Within LDA, a (100)-oriented surface of orthorhombic PtAl$_3$ (space group Pnma) (6.8 Å film) (remark: doubtful: it includes the strain energy of another functional's geometry) is found to have a surface energy γ of 1.5 J m⁻².

A (100)-oriented surface of monoclinic Ca$_2$Pd$_2$Bi (space group C2/c) (9.7 Å film) was studied in PBEsol, where its surface energy γ equals 0.9 J m⁻².

A (110)-oriented surface of tetragonal V$_2$Pt (space group I4/mmm) (9.3 Å film) was studied in r2SCAN, where its surface energy γ equals 2.8 J m⁻².

A (100)-oriented surface of orthorhombic CsBi$_2$F$_7$ (space group Cmmm) (10.9 Å film) was studied in HSE06, where its surface energy γ equals 0.2 J m⁻².

Within PET-OMAD-S (machine-learned potential), the Zn3SSeTe(100) surface (space group Imm2, no. 44) (8.1 Å film) is found to have a surface energy γ of 0.3 J m⁻².

Within MACE-MPA-0 (machine-learned potential), a (11$\bar{2}$0)-oriented surface of hexagonal ordered Hf$_{0.5}$Zr$_{0.5}$N (space group P$\bar{6}$m2) (6.3 Å film) is found to have a surface energy γ of 2.2 J m⁻².

A (010)-oriented surface of monoclinic Y$_2$RhSn (space group P2$_1$/m) (5.8 Å film) was studied in TM (remark: doubtful: it includes the strain energy of another functional's geometry), where its surface energy γ equals 1.4 J m⁻².

Within r²SCAN+rVV10, a (100)-oriented surface of tetragonal MgLaZnIn$_2$ (space group I$\bar{4}$m2) (6.7 Å film) is found to have a surface energy γ of 1.2 J m⁻².

Within HSE03, a (010)-oriented surface of orthorhombic LaCo$_2$Ga$_5$ (space group Immm) (13.7 Å film) (remark: doubtful: it includes the strain energy of another functional's geometry) is found to have a surface energy γ of 1.3 J m⁻².

The (100) surface of ZrAu (space group P4/nmm) (12.3 Å film) was studied in r²SCAN+SOC (remark: doubtful: it includes the strain energy of another functional's geometry), where its surface energy γ equals 1.9 J m⁻².

Within PBEsol, a (10$\bar{1}$0)-oriented surface of trigonal Tl$_2$ZrF$_6$ (space group P$\bar{3}$m1) (5.3 Å film) is found to have a surface energy γ of 0.1 J m⁻².

Within PBEsol, a (110)-oriented surface of tetragonal Ni$_3$Ga$_2$Al (space group P4/mmm) (8.1 Å film) is found to have a surface energy γ of 1.4 J m⁻².

A (010)-oriented surface of orthorhombic LiCNS (space group Pnma) (9.1 Å film) was studied in vdW-DF3-opt2 (remark: doubtful: it includes the strain energy of another functional's geometry), where its surface energy γ equals 0.3 J m⁻².

The (001) surface of PdIn (space group P213) (5.2 Å film) was studied in TM (remark: doubtful: it includes the strain energy of another functional's geometry), where its surface energy γ equals 1.3 J m⁻².

A (010)-oriented surface of monoclinic ZrNbNiP (space group P2$_1$/m) (3.6 Å film) was studied in PET-OMat-S (machine-learned potential), where its surface energy γ equals 2.1 J m⁻².

A (11$\bar{2}$0)-oriented surface of hexagonal V$_4$C$_2$PS (space group P$\bar{6}$m2) (6.1 Å film) was studied in LDA (remark: doubtful: it includes the strain energy of another functional's geometry), where its surface energy γ equals 2.7 J m⁻².

Within PBEsol, a (11$\bar{2}$0)-oriented surface of rhombohedral InBiSe$_2$ (space group R3m) (6.3 Å film) is found to have a surface energy γ of 0.4 J m⁻².

A (110)-oriented surface of tetragonal Fe$_2$AgAl$_3$ (space group P4/mmm) (8.1 Å film) was studied in PBEsol, where its surface energy γ equals 2.0 J m⁻².

A (001)-oriented surface of orthorhombic BaCu$_2$HfSe$_4$ (space group I222) (12.7 Å film) was studied in HISS (remark: doubtful: it includes the strain energy of another functional's geometry), where its surface energy γ equals 0.2 J m⁻².

Within HSE06, a (010)-oriented surface of monoclinic SrAgCrTe$_3$ (space group P2$_1$/m) (4.2 Å film) (remark: doubtful: it includes the strain energy of another functional's geometry) is found to have a surface energy γ of 0.4 J m⁻².

Within HSE06, the (010) surface of Pd6Cu5Ge (space group Cmmm) (6.3 Å film) (remark: doubtful: it includes the strain energy of another functional's geometry) is found to have a surface energy γ of 1.4 J m⁻².

Within HSE06, the (11-20) surface of Zr2N2S (space group P-3m1) (5.4 Å film) is found to have a surface energy γ of 1.7 J m⁻².

A (101)-oriented surface of tetragonal K$_2$OsO$_2$Cl$_4$ (space group I4/mmm) (5.4 Å film) was studied in HSE06, where its surface energy γ equals 0.1 J m⁻².

Within PBEsol, a (101)-oriented surface of tetragonal Au$_5$Zn$_4$Ge (space group P4/mmm) (12.5 Å film) is found to have a surface energy γ of 1.1 J m⁻².